Calculated properties

Q: What does r2SCAN give for Au5AgAl in P4/mmm?
A: The ρab (phonon-limited, 300 K) is 7.411 uOhm cm, the ρph(300 K) along c is 7.885 uOhm cm, the electron-phonon coupling parameter is 0.369 and the conduction-electron mean free path at 300 K is 14.87 nm.